DFT results

Sr3Rh2Zn (R-3c), Ca substituting for Sr, 1 in 12 by AM05 (remark: doubtful: it includes the strain energy of another functional's geometry) => substitutional energy -0.01 eV
Mg₄GaSn(101) slab (P4/mmm, No. 123), 11.4 Å thin film by hybrid DFT (HSE06) => E_vac − EF 3.72 eV
Sr₂ZnGa₄Ge₃ (P4̄m2, No. 115), neutral Ga-site vacancy (site 3 of 3), 30-atom cell, chemical potentials of the pure elements by SOGGA11 (remark: doubtful: it includes the strain energy of another functional's geometry) => energy of formation 0.84 eV
Cd₃Zn₄Te₇ (P1, No. 1), substitutional In impurity at the Cd site (site 2 of 3), on 1 of 6 sublattice sites by DFT (r2SCAN) => a 4.446 angstrom, b 7.726 angstrom, cell length c 13.55 angstrom, average of the 4 shortest interatomic distances from the doping site 2.948 angstrom, change in average atomic volume 1.341 %
V₂CdBr₆ (C2/m, No. 12), isolated sheet, 2 monolayers by HSE06+D3 (remark: not the ground state) => net magnetic moment μ 0.67 μB per atom
La₂Ru₃Fe (R3̄m, No. 166) by PBEsol+DMFT => largest persistent d-electron local moment in the paramagnet 2.204 μB, highest instantaneous on-site magnetic moment of the d electrons 2.579 μB
Ac₃O₄I (P4/mmm, No. 123), neutral native O interstitial, 32-atom cell, chemical potentials of the pure elements by DFT (r2SCAN) => energy of formation 0.44 eV
LaYRuCu(110) slab (F4̄3m, No. 216), 9.8 Å thin film by r²SCAN+SOC (remark: doubtful: it includes the strain energy of another functional's geometry) => specific surface energy 0.96 J m⁻²
BaScAs(101) slab (P4/nmm, No. 129), 15.9 Å thin film by DFT (PBEsol) => computed bandgap 0.00 eV
Co₂Pd₃Ni₃ (Cm, No. 8), substitutional Ag impurity at the Pd site (next to 2 Co, 5 Ni and 5 Pd), on 1 of 9 sublattice sites by DFT (r2SCAN) => a 10.87 angstrom, b 2.658 angstrom, cell length c 8.782 angstrom, average of the 12 shortest interatomic distances from the doping site 2.702 angstrom, change in average atomic volume 0.783 %
NbVB(100) slab (I4/mmm, No. 139), 6.6 Å thin film by optB88-vdW => E_vac − EF 3.65 eV
K₃LaBr₆ (R3̄, No. 148) by hybrid DFT (HSE06) => computed maximum gap around the Fermi energy 5.859 eV, computed energy of the lowest unoccupied state relative to the highest occupied state 5.859 eV
quartz (SiO₂) (P3₂21, No. 154), substitutional Ir impurity at the Si site, on 1 of 9 sublattice sites by DFT (PBEsol) => total spin moment ms of the cell 1 μB, max. atomic spin moment ms 0.429 μB
normal spinel MgGa₂O₄ by SevenNet-l3i5 (machine-learned potential) => G_VRH 70.40 GPa, Young's modulus E in the Hill approximation 184.3 GPa, C11 216.2 GPa, C12 133.3 GPa, C44 100.4 GPa, Poisson's ratio (Voigt–Reuss–Hill average) 0.309 [experiment: C11 280.2 GPa (spinel, single crystal, 295 K, resonant ultrasound spectroscopy), C12 148 GPa (spinel, single crystal, 295 K, resonant ultrasound spectroscopy), C44 129.87 GPa (spinel, single crystal, 295 K, resonant ultrasound spectroscopy)]
TaNbP2 (Pc), (010) surface, 9.4 Å film by DFT (r2SCAN) => ionization potential (IP) 4.02 eV
BaPdNiGa(112̄0) slab (R3m, No. 160), 4.3 Å thin film by DFT-LDA => computed bandgap 0.00 eV
Ta₂W₃S₉Se (R3m, No. 160), neutral W-site vacancy (site 1 of 3), supercell of 45 atoms by rVV10 => average DOS within approximately ±0.4 eV of the Fermi level 0.400 states/eV per atom
In₃NP₂ (Imm2, No. 44) by PET-MAD-S 1.6+D3(BJ) (machine-learned potential) => average volume per atom 21.5 Å³/atom
ZrNbTa2Si2 (P4mm) by DFT (r2SCAN) => a 3.774 angstrom, cell length c 7.319 angstrom, ρ 9.592 g/cc, ⟨dNN⟩ 2.700 angstrom, mean Si–neighbor distance (9 nearest neighbors) 2.734 angstrom
Mg₂Rh (Cmcm, No. 63) by hybrid DFT (HSE06) => average DOS within approximately ±0.4 eV of the Fermi level 0.234 states/eV per atom
Mg₁₄YSc (P4/mmm, No. 123), neutral H at an interstitial site, supercell of 64 atoms by DFT (PBEsol) => average DOS within approximately ±0.4 eV of the Fermi level 0.510 states/eV per atom
Ti₄InN₃ (P6₃/mmc, No. 194) by DFT (r2SCAN) => a 3.022 angstrom, cell length c 23.90 angstrom
Zr3S2Te4 (R3) by r²SCAN+D3(BJ) => average DOS within approximately ±0.4 eV of the Fermi level 0.198 states/eV per atom
Ti2MoFe (P4/mmm), (110) surface, 6.4 Å film by DFT (PBEsol) => specific surface energy 2.66 J m⁻²
Ag7In2Sn (Cm) by DFT (PBEsol) => formation enthalpy -0.04 eV atom⁻¹
Nb2W2Mo (Fmm2), (110) surface, 6.5 Å film by hybrid DFT (HSE06) => computed bandgap 0.00 eV
Ru₂CoNi₂Al₃ (R3m, No. 160), neutral Co-site vacancy, 32-atom cell, chemical potentials of the pure elements by r²SCAN+rVV10 (remark: doubtful: it includes the strain energy of another functional's geometry) => energy of formation 1.33 eV
Cu2SiGeO6 (Pmm2) by r²SCAN+D3(BJ) => average volume per atom 11.6 Å³/atom
Rb2MnCl5Br (I4mm) by DD-RSH-CAM => computed energy of the lowest unoccupied state relative to the highest occupied state 2.039 eV, max. atomic spin moment ms 3.911 μB
Cs₂LiMnO₄ (Cmc2₁, No. 36) by GW (G₀W₀@r²SCAN) => computed maximum gap around the Fermi energy 4.295 eV, computed energy of the lowest unoccupied state relative to the highest occupied state 4.295 eV
Mg₆Si₂N (Fm3̄m, No. 225), substitutional Sn impurity at the Mg site, on 1 of 48 sublattice sites by DFT-LDA => average DOS within approximately ±0.4 eV of the Fermi level 0.316 states/eV per atom
AuAg₆In₂ (C2/m, No. 12) by DFT (r2SCAN) => ΘD (elastic) 192.3 K